Calculated properties

formula & space group & case & method & remark & result \\
\hline
tetragonal Ba2FeBiO6 & I4/mmm & - & r2SCAN+rVV10 & not the ground state & density of states within about 0.4 eV of the Fermi level 0.101 states/eV per atom; spin polarisation near the Fermi level 44.57 %; largest spin moment on one atom 2.845 μB \\
rhombohedral SnGeO3 & R-3 & nanosheet, 1 layer & HISS & - & mean electron effective mass 0.85 electron masses \\